First-principles data

Crystal & Symmetry & Functional & Formation energy [eV/atom] & experiment \\
\hline
Pb2BrCl3 & R3m & DFT (r2SCAN) & -1.3 & - \\
NaCl-type CaTe & - & r²SCAN+rVV10 & -1.9 & formation enthalpy -65 kcal/mol, or -1.41 eV/atom (NaCl type, 298 K) \\